compound & space group & case & theory & result \\
\hline
Mg₂BaS₃ & Immm, orthorhombic & - & DFT-r2SCAN & harmonic mean of the directional hole effective masses 0.542 m0 \\
(1 0 0)-oriented Ag₄Pd₃ surface & Immm, orthorhombic & 7.0 Å film & r2SCAN+D3(BJ)-ATM & density of states within about 0.2 eV of the Fermi energy 0.384 states/eV per atom \\
InAu₂PdCo & P3m1, trigonal & neutral Co antisite on the Au site (8-fold site), 30-atom cell, from the pure elements & DFT-r2SCAN & defect formation energy 1.03 eV \\
Ni₂Ge & P6₃/mmc, hexagonal & Zn on the Ge site, 1 in 12 & HSEsol & density of states within about 0.4 eV of the Fermi energy 0.378 states/eV per atom \\
Au₃Ag₅ & Pmm2, orthorhombic & - & DFT-PBEsol & average volume per atom 16.7 Å³ per atom \\
ordered SrSn₀.₇₅Si₀.₂₅ & Pmm2, orthorhombic & - & DFT-r2SCAN & density of states within about 0.4 eV of the Fermi energy 0.396 states/eV per atom \\
(0 0 1)-oriented Zn₂V₃N surface & P4₁32, cubic & 4.9 Å film & PET-OMAD-S (machine-learned potential) & surface energy γ 2.73 J m-2 \\
Zr3TaS8 & R-3m & sheet, 3 layers & DFT-PBEsol & WF 5.45 eV \\